At the HISS level, a Si dangling bond (backed by three Si, a centre of the Pb family) near the interface of SiO2/Si0.75Ge0.25(110) strained to Si (0.7 Å into the Si0.75Ge0.25 from interface 2, total charge 0, reaction: Si-H + HF → Si-F + H2) (remark: one path at one site in one model; an end point may not be fully relaxed; the products have a lower arrangement; not checked against measurements) shows a relative energy of the final state (zero = neutral passivated site alone + HF gas) of 0.77 eV.